First-principles data

r2SCAN gives the (211) face of orthorhombic ThOsSb₃ [#57] an E_surf of 0.98 J/m².